DFT results

Compound & Case & Theory & Remark & Orientationally averaged static electronic polarizability [Å3] \\
\hline
gaseous SnCl4(NCMe) & name: (acetonitrile)tetrachlorotin & ωB97M-V without VV10//ωB97X-D3(BJ) & not checked against measurements & 18.5 \\
gaseous Hf(OMe)3(SMe) & name: (methanethiolato)trimethoxohafnium & ωB97M-V without VV10//ωB97X-D3(BJ) & not checked against measurements & 19.2 \\
gaseous BH3(AsH3) & name: (arsine)trihydridoboron & ωB97M-V without VV10//ωB97X-D3(BJ) & not checked against measurements & 7.82 \\
gaseous SiH3SiH & name: silylsilylene & ωB97M-V without VV10//ωB97X-D3(BJ) & not checked against measurements & 10.0 \\